crystal & case & functional & remark & result \\
\hline
SiH3SiH2SiH2 adsorbed on the CH2CHCH2-precovered (3.4 nm⁻²), Co/Si-terminated CoSi(100) surface & in-plane cell area 1.17 nm² & optB88-vdW//rev-vdW-DF2 & the same calculation in rev-vdW-DF2 missed its lab check on clean surfaces; the layer rearranges into a higher form than its reference, and a lower one may exist & formation energy (against SiH4(g) and H2(g)) -0.89 eV \\
gallium zinc oxide (amorphous, 1 Ga per 1 Zn) & O atom (bonded to 2 Ga and 2 Zn; 2.98 Å from the defect) at an O vacancy holding one H (charge +1; as H on metal; the missing O was bonded to 2 Ga and 1 Zn; nearest metals Ga at 1.8 Å, Zn at 2.0 Å, Ga at 3.1 Å, Ga at 3.5 Å and Zn at 3.6 Å) & r²SCAN & such values missed their lab check; a learned potential made the glass & quadrupole coupling C_Q of ¹⁷O 2.04 MHz; field-gradient asymmetry η 0.16 \\